DFT results

transition-state theory on optB88-vdW//r²SCAN+rVV10 predicts that HfCl4 adsorbed on a full inhibitor layer of butylamine (bound by BuNH2 + OH* → C4H10N* + H2O; 4.2 per nm²) on amorphous HfO2 with 6.7 OH per nm² (1.19 nm² cell, gas at 10 Pa) (remark: not checked against measurements; it binds more strongly between the inhibitors; one patch of a glass that a learned potential made; rates may be too high at low temperature; with estimated vibrations) has a log₁₀ of the equilibrium fractional surface coverage of the undissociated molecule at 250 °C, reactions excluded of -7.0. transition-state theory on r²SCAN+rVV10 predicts that MoCl5 adsorbed on a full inhibitor layer of p-toluidine (bound by toluidine → C7H8N* + ½ H2; 5.6 per nm²) on clean TiN(100) surface (1.78 nm² surface unit cell, gas-phase pressure of 10 Pa) (remark: not checked against measurements; the adsorbed precursor is ionized, so this holds only at about one per cell; with estimated vibrations) has a log₁₀ of the equilibrium fractional surface coverage of the undissociated molecule at 400 °C, reactions excluded of -3.8.